Calculated properties

formula  case  method  remark  result
CH3C(C)CH3(ads) → CH3C(C)CH2(ads) + H(ads) on the Ni(111) surface  -  harmonic transition-state theory on RPBE//rev-vdW-DF2  -  base-10 logarithm of the forward reaction rate constant in s⁻¹ at 200 °C 2.8; base-10 logarithm of the forward reaction rate constant in s⁻¹ at 300 °C 4.5; base-10 logarithm of the forward reaction rate constant in s⁻¹ at 400 °C 5.7; log10 of the reverse rate constant in s⁻¹ at 300 °C, per site at unit coverages 8.0
reaction Ir(chd)* → Ir(cyclo[CH2CHCHCHCHCH])* + H* on Ir(111)  chd: 1,3-cyclohexadiene  harmonic transition-state theory on optB88-vdW//rev-vdW-DF2  the same calculation in rev-vdW-DF2 missed its lab check on barriers  base-10 logarithm of the forward reaction rate constant in s⁻¹ at 200 °C 8.0; base-10 logarithm of the forward reaction rate constant in s⁻¹ at 300 °C 8.8; base-10 logarithm of the forward reaction rate constant in s⁻¹ at 400 °C 9.3; log10 of the reverse rate constant in s⁻¹ at 300 °C, per site at unit coverages 7.4
SiCl3F(ads) → SiCl2F(ads) + Cl(ads) on Si-terminated tetragonal MoSi2(112)  -  harmonic transition-state theory on r2SCAN+rVV10//rev-vdW-DF2  the same calculation in rev-vdW-DF2 missed its lab check on barriers  base-10 logarithm of the forward reaction rate constant in s⁻¹ at 200 °C 4.7; base-10 logarithm of the forward reaction rate constant in s⁻¹ at 300 °C 6.0; base-10 logarithm of the forward reaction rate constant in s⁻¹ at 400 °C 6.9; log10 of the reverse rate constant in s⁻¹ at 300 °C, per site at unit coverages -6.4; common logarithm of the reaction probability per molecule striking the surface from the gas at 300 °C -6.9
reaction Cu(acac)2* → Cu(acac)* + acac* on Al-terminated θ-CuAl2(001) precovered with 2.7 C2H5 per nm²  1.83 nm² cell, acac: acetylacetonate  harmonic transition-state theory on optB88-vdW//rev-vdW-DF2  the same calculation in rev-vdW-DF2 missed its lab check on clean surfaces' barriers; the surface itself rearranges; a bond is so stretched that an adsorbate may be little more than its pieces; it may split as it lands; the saddle has no imaginary mode on a rigid slab; may be too fast, as any rise to the separated fragments isn't counted  base-10 logarithm of the forward reaction rate constant in s⁻¹ at 200 °C 9.1; base-10 logarithm of the forward reaction rate constant in s⁻¹ at 300 °C 9.6; base-10 logarithm of the forward reaction rate constant in s⁻¹ at 400 °C 10.0
reaction SiH3SiHSiH3* → SiH3SiH* + SiH3* on Si/Ti-terminated C54-TiSi2(131) (axes a < b < c)  -  harmonic transition-state theory on optB88-vdW//rev-vdW-DF2  the same calculation in rev-vdW-DF2 missed its lab check on barriers; the saddle has no imaginary mode on a rigid slab; the barrier may be too low, as DFT didn't follow the whole path  base-10 logarithm of the forward reaction rate constant in s⁻¹ at 200 °C 12.1; base-10 logarithm of the forward reaction rate constant in s⁻¹ at 300 °C 12.2; base-10 logarithm of the forward reaction rate constant in s⁻¹ at 400 °C 12.3
dissociation of H from adsorbed BH2OC(CH3)(CHC(CH3)(O)), leaving BHOC(CH3)(CHC(CH3)(O))* with H* also adsorbed, at Rh(211)  -  harmonic transition-state theory on optB88-vdW//rev-vdW-DF2  the same calculation in rev-vdW-DF2 missed its lab check on barriers  base-10 logarithm of the forward reaction rate constant in s⁻¹ at 200 °C 10.8; base-10 logarithm of the forward reaction rate constant in s⁻¹ at 300 °C 11.3; base-10 logarithm of the forward reaction rate constant in s⁻¹ at 400 °C 11.6; common logarithm of the reaction probability per molecule striking the surface from the gas at 300 °C 0.0
conversion of adsorbed CH2CH and adsorbed oxygen into adsorbed CH2C and adsorbed OH on Mo(321)  -  harmonic transition-state theory on RPBE//rev-vdW-DF2  -  log10 of the forward reaction rate per site in s⁻¹ at unit coverages and 200 °C 1.8; log10 of the forward reaction rate per site in s⁻¹ at unit coverages and 300 °C 3.8; log10 of the forward reaction rate per site in s⁻¹ at unit coverages and 400 °C 5.2; log10 of the reverse rate constant in s⁻¹ at 300 °C, per site at unit coverages 4.3
SiH3I(ads) → SiH2I(ads) + H(ads) on Si-terminated PtSi(011) (axes b < a < c)  -  harmonic transition-state theory on optB88-vdW//rev-vdW-DF2  the same calculation in rev-vdW-DF2 missed its lab check on barriers  base-10 logarithm of the forward reaction rate constant in s⁻¹ at 200 °C 8.1; base-10 logarithm of the forward reaction rate constant in s⁻¹ at 300 °C 8.8; base-10 logarithm of the forward reaction rate constant in s⁻¹ at 400 °C 9.2; log10 of the reverse rate constant in s⁻¹ at 300 °C, per site at unit coverages -1.4; common logarithm of the reaction probability per molecule striking the surface from the gas at 300 °C -2.5
the reaction Ti(NH3)Br4* → Ti(NH3)Br3* + Br* on N/Ti-terminated TiN(100)  -  harmonic transition-state theory on rev-vdW-DF2  this method missed its lab check on barriers  base-10 logarithm of the forward reaction rate constant in s⁻¹ at 200 °C 4.5; base-10 logarithm of the forward reaction rate constant in s⁻¹ at 300 °C 5.9; base-10 logarithm of the forward reaction rate constant in s⁻¹ at 400 °C 6.9
reaction AlCpI* → AlI* + (Cp)* on Al/Co-terminated CoAl(110)  -  harmonic transition-state theory on r2SCAN+rVV10//rev-vdW-DF2  the same calculation in rev-vdW-DF2 missed its lab check on barriers; the energy of spin polarization is rev-vdW-DF2's; the program warned about an electronic state; the slab's lower magnetic state isn't used  base-10 logarithm of the forward reaction rate constant in s⁻¹ at 200 °C 6.5; base-10 logarithm of the forward reaction rate constant in s⁻¹ at 300 °C 7.7; base-10 logarithm of the forward reaction rate constant in s⁻¹ at 400 °C 8.5; log10 of the reverse rate constant in s⁻¹ at 300 °C, per site at unit coverages 9.6
reaction of adsorbed RhCl(PF3)2 with adsorbed H to form adsorbed Rh(PF3)2 and HCl on silicon-terminated RhSi(011) (MnP-type structure with b < a < c)  -  harmonic transition-state theory on rev-vdW-DF2  this method missed its lab check on barriers  log10 of the forward reaction rate per site in s⁻¹ at unit coverages and 200 °C 0.3; log10 of the forward reaction rate per site in s⁻¹ at unit coverages and 300 °C 2.6; log10 of the forward reaction rate per site in s⁻¹ at unit coverages and 400 °C 4.3; log10 of the reverse rate constant in s⁻¹ at 300 °C, per site at unit coverages 7.8
reaction Ru(dmpd)2* + O* → Ru(dmpd)* + CH3C(CH2)CHC(CH3)CH2O* on Ru(0001)  dmpd: 2,4-dimethylpentadienyl  harmonic transition-state theory on r2SCAN+rVV10//rev-vdW-DF2  the same calculation in rev-vdW-DF2 missed its lab check on barriers; only an estimate, as no saddle converged  log10 of the forward reaction rate per site in s⁻¹ at unit coverages and 200 °C 5.7; log10 of the forward reaction rate per site in s⁻¹ at unit coverages and 300 °C 7.2; log10 of the forward reaction rate per site in s⁻¹ at unit coverages and 400 °C 8.3; log10 of the reverse rate constant in s⁻¹ at 300 °C, per site at unit coverages -14.6
surface reaction SiCl3_ads → SiCl2_ads + Cl_ads on NiSi(111), Ni/Si termination  -  harmonic transition-state theory on RPBE//rev-vdW-DF2  -  base-10 logarithm of the forward reaction rate constant in s⁻¹ at 200 °C 9.5; base-10 logarithm of the forward reaction rate constant in s⁻¹ at 300 °C 10.1; base-10 logarithm of the forward reaction rate constant in s⁻¹ at 400 °C 10.5; log10 of the reverse rate constant in s⁻¹ at 300 °C, per site at unit coverages 4.8
reaction Ir(EtCp)(cod)* → Ir(cyclo[CH2CH2CHCHCH2CHCHCH])(EtCp)* + H* on Al/Ir-terminated IrAl(110)  cod: 1,5-cyclooctadiene  harmonic transition-state theory on rev-vdW-DF2  this method missed its lab check on barriers  base-10 logarithm of the forward reaction rate constant in s⁻¹ at 200 °C 8.6; base-10 logarithm of the forward reaction rate constant in s⁻¹ at 300 °C 9.3; base-10 logarithm of the forward reaction rate constant in s⁻¹ at 400 °C 9.9; log10 of the reverse rate constant in s⁻¹ at 300 °C, per site at unit coverages -3.9; common logarithm of the reaction probability per molecule striking the surface from the gas at 300 °C -0.5
the reaction Al(CH3)2Cl* → Al(CH3)2* + Cl* on Al-terminated Al3Ta(110)  -  harmonic transition-state theory on optB88-vdW//rev-vdW-DF2  the same calculation in rev-vdW-DF2 missed its lab check on barriers; the saddle is mainly another motion than the bond's breaking  base-10 logarithm of the forward reaction rate constant in s⁻¹ at 200 °C 6.8; base-10 logarithm of the forward reaction rate constant in s⁻¹ at 300 °C 7.9; base-10 logarithm of the forward reaction rate constant in s⁻¹ at 400 °C 8.7; log10 of the reverse rate constant in s⁻¹ at 300 °C, per site at unit coverages 10.6; common logarithm of the reaction probability per molecule striking the surface from the gas at 300 °C 0.0
the reaction cyclo[CH(SiH)CHCHCHCH]* → cyclo[CH(Si)CHCHCHCH]* + H* on Si-terminated NiSi2(111)  -  harmonic transition-state theory on optB88-vdW//rev-vdW-DF2  the same calculation in rev-vdW-DF2 missed its lab check on barriers  base-10 logarithm of the forward reaction rate constant in s⁻¹ at 200 °C 5.9; base-10 logarithm of the forward reaction rate constant in s⁻¹ at 300 °C 7.2; base-10 logarithm of the forward reaction rate constant in s⁻¹ at 400 °C 8.1; log10 of the reverse rate constant in s⁻¹ at 300 °C, per site at unit coverages 8.1
the reaction CH3C(CH)O* → CH3CO* + CH* on W(110)  -  harmonic transition-state theory on RPBE//rev-vdW-DF2  -  base-10 logarithm of the forward reaction rate constant in s⁻¹ at 200 °C 7.7; base-10 logarithm of the forward reaction rate constant in s⁻¹ at 300 °C 8.6; base-10 logarithm of the forward reaction rate constant in s⁻¹ at 400 °C 9.3; log10 of the reverse rate constant in s⁻¹ at 300 °C, per site at unit coverages 0.4
reaction C2H6* → C2H5* + H* on Si-terminated ZrSi2(021) (axes c < a < b)  -  harmonic transition-state theory on RPBE//rev-vdW-DF2  the barrier may be too low, as DFT didn't follow the whole path; the reactant is unbound in this method, so this means little  base-10 logarithm of the forward reaction rate constant in s⁻¹ at 200 °C -4.2; base-10 logarithm of the forward reaction rate constant in s⁻¹ at 300 °C -1.6; base-10 logarithm of the forward reaction rate constant in s⁻¹ at 400 °C 0.2
reaction between surface-bound AlI and H that leaves Al and HI adsorbed on an Al3Ti(110) surface terminated by aluminum  -  harmonic transition-state theory on optB88-vdW//rev-vdW-DF2  the same calculation in rev-vdW-DF2 missed its lab check on barriers; only an estimate, as no saddle converged  log10 of the forward reaction rate per site in s⁻¹ at unit coverages and 200 °C -7.3; log10 of the forward reaction rate per site in s⁻¹ at unit coverages and 300 °C -3.7; log10 of the forward reaction rate per site in s⁻¹ at unit coverages and 400 °C -1.1; log10 of the reverse rate constant in s⁻¹ at 300 °C, per site at unit coverages 9.0
loss of one F atom from adsorbed SiF2N(CH3)2 to the surface, forming SiFN(CH3)2* and F*, on Si-terminated CoSi2(111)  -  harmonic transition-state theory on r2SCAN+rVV10//rev-vdW-DF2  the same calculation in rev-vdW-DF2 missed its lab check on barriers  base-10 logarithm of the forward reaction rate constant in s⁻¹ at 200 °C 2.7; base-10 logarithm of the forward reaction rate constant in s⁻¹ at 300 °C 4.5; base-10 logarithm of the forward reaction rate constant in s⁻¹ at 400 °C 5.8; log10 of the reverse rate constant in s⁻¹ at 300 °C, per site at unit coverages 11.2
loss of one F atom from adsorbed MoF3 to the surface, forming MoF2* and F*, on Si-terminated Mo5Si3(110)  -  harmonic transition-state theory on rev-vdW-DF2  this method missed its lab check on barriers  base-10 logarithm of the forward reaction rate constant in s⁻¹ at 200 °C 10.9; base-10 logarithm of the forward reaction rate constant in s⁻¹ at 300 °C 11.3; base-10 logarithm of the forward reaction rate constant in s⁻¹ at 400 °C 11.6; log10 of the reverse rate constant in s⁻¹ at 300 °C, per site at unit coverages 7.5
the reaction CH3N(CH3)CH2C(CH3)O* → CH3N(CH3)CH2C(CH2)O* + H* on Ni-terminated δ-Ni2Si(100) (axes b < a < c)  -  harmonic transition-state theory on r2SCAN+rVV10//rev-vdW-DF2  the same calculation in rev-vdW-DF2 missed its lab check on barriers  base-10 logarithm of the forward reaction rate constant in s⁻¹ at 200 °C 9.5; base-10 logarithm of the forward reaction rate constant in s⁻¹ at 300 °C 9.9; base-10 logarithm of the forward reaction rate constant in s⁻¹ at 400 °C 10.3; log10 of the reverse rate constant in s⁻¹ at 300 °C, per site at unit coverages 8.0; common logarithm of the reaction probability per molecule striking the surface from the gas at 300 °C 0.0
AlH2(N(CH3)2)* → AlH2* + N(CH3)2* on Al/Rh-terminated RhAl(110)  -  harmonic transition-state theory on rev-vdW-DF2  this method missed its lab check on barriers  base-10 logarithm of the forward reaction rate constant in s⁻¹ at 200 °C 2.0; base-10 logarithm of the forward reaction rate constant in s⁻¹ at 300 °C 3.5; base-10 logarithm of the forward reaction rate constant in s⁻¹ at 400 °C 4.6; log10 of the reverse rate constant in s⁻¹ at 300 °C, per site at unit coverages 10.8; common logarithm of the reaction probability per molecule striking the surface from the gas at 300 °C 0.0
H loss from adsorbed CH3OH to give CH2OH* and H* on β-Mo2N(001) with Mo/N termination  -  harmonic transition-state theory on optB88-vdW//rev-vdW-DF2  the same calculation in rev-vdW-DF2 missed its lab check on barriers  base-10 logarithm of the forward reaction rate constant in s⁻¹ at 200 °C 3.8; base-10 logarithm of the forward reaction rate constant in s⁻¹ at 300 °C 5.2; base-10 logarithm of the forward reaction rate constant in s⁻¹ at 400 °C 6.2; common logarithm of the reaction probability per molecule striking the surface from the gas at 300 °C -2.5